First-principles data

PBEsol predicts that trigonal PdAuSn2 (P-3m1) has an a-axis length of 4.151 angstrom, a lattice constant c of 5.609 angstrom, a crystallographic density Dx of 10.73 g/cm^3, a mean distance to the closest neighbouring atom of 2.752 angstrom and a shortest interatomic distance of 2.735 angstrom.